Task: estimate the DFT-r2SCAN result for GdRh2 (space group Fd-3m).
Answer: computed Eg 0.0 eV

Q: What does DFT-r2SCAN give for Ag1 Cu2 P1 S4 (space group Pmn2_1, #31)?
A: The volumetric mass density is 4.45 g/cm^3, the energy relative to competing phases is -2 meV/atom and the energy of cohesion is 3.56 eV per atom.

Task: estimate the DFT-PBEsol result for Mg1 Sn3 (space group Pm-3m, #221).
Answer: cell volume per atom 25 A^3/atom

Task: estimate the DFT-r2SCAN result for Sc3SiC3 (space group Cmcm).
Answer: charge-current spin polarization Pj (majority spin positive) 0.00 %, min. plasma freq. over all directions 1.52 eV, intraband plasma frequency maximised over crystal directions 3.72 eV, ρλ product 28.1 10⁻¹⁶ Ω m², (ρλ)_min (best transport axis) 13.2 10⁻¹⁶ Ω m² and highest ρλ among the transport axes 74.2 10⁻¹⁶ Ω m²

Task: estimate the DFT-HSE06 result for magnesium germanium diarsenide (MgGeAs2) (space group I-42d, #122).
Answer: computed minimum direct energy gap 1.51 eV, volumetric mass density 4.15 g/cm^3 and energy relative to competing phases 8 meV/atom

Q: What does r²SCANh give for BT2 (BaTi2O5) (space group Pnma, #62)?
A: The net spin moment is 0.0 Bohr magnetons per atom.

Q: What does DFT-r2SCAN give for Cu2CdSiTe2Se2 (space group C2) (temperature: 300)?
A: The lattice contribution to the thermal conductivity at 300 K, maximized over direction (Boltzmann equation, r2SCAN functional) is 3.53 W/m·K, the isotopically pure average lattice thermal conductivity at 300 K (r2SCAN, BTE) is 3.38 W/m·K, the 4ph scattering rate Γ_4ph normalised by the total rate for heat-carrying modes at 300 K (BTE with r2SCAN force constants) is 13.7 %, the Λ50 at 300 K (phonon BTE, r2SCAN) is 131.4 nm, the BTE-calculated LTC along the a axis at 300 K using r2SCAN is 3.10 W/m·K and the lattice thermal conductivity along the b axis at 300 K (BTE, r2SCAN) is 3.51 W/m·K.

Task: estimate the Boltzmann equation in r²SCAN+rVV10 result for Mg3CdTe4 (space group P-43m).
Answer: fraction of the phonon thermal conductivity carried by interband tunneling at 300 K (r2SCAN BTE) 1.46 %, ratio of maximum to minimum directional lattice thermal conductivity at 300 K from the Boltzmann transport equation with the r2SCAN functional 1.00, minimum over directions of the lattice thermal conductivity κl at 300 K from r2SCAN Boltzmann transport 6.62 W/m·K, average relative linewidth ⟨Γ/ω⟩ at 300 K from the r2SCAN phonon Boltzmann equation 1.07 % and BTE-calculated mean phonon thermal conductivity κph at 300 K using the r²SCAN functional 6.62 W/m·K